Ba₂SnSeS₆ in Pmn2₁ | r²SCAN | theoretical smallest direct gap: 1.055 eV
ZrSnPt₂S₈ in C2/m, in the TiSnPt₂S₈ lattice | HSE | theoretical smallest direct gap: 1.650 eV
C₄H₅N₃O₂ in P1 | HSE06+D3 | theoretical smallest direct gap: 3.386 eV | hole mass (harmonic mean over directions): 1.641 m_e
Mg₂ZnHg₃O₆ in C2/m | PBEsol+U | theoretical smallest direct gap: 1.942 eV
LiBaTeF in P4/nmm | HSE | theoretical smallest direct gap: 3.384 eV
PbGe₃O₈ in C2/m | LDA | theoretical smallest direct gap: 0.357 eV
C₁₀H₉N₃ in P1̄, at 2 GPa | r²SCAN+rVV10 | theoretical smallest direct gap: 2.780 eV
PdSnS in Pca2₁ | HSE03 | theoretical smallest direct gap: 0.519 eV
Ga5AgSeS7 in R3m | HSE | theoretical smallest direct gap: 1.225 eV
Mg2ZnBN3 in P63/mmc, -2.25% biaxial strain in the (0001) plane | LDA | theoretical smallest direct gap: 1.119 eV
Cs3SO4H in P-43m, -1% uniaxial strain along [111] | DD-PBE0 | theoretical smallest direct gap: 5.804 eV
InBrF in C2/m | GW (G₀W₀@PBEsol) | theoretical smallest direct gap: 3.531 eV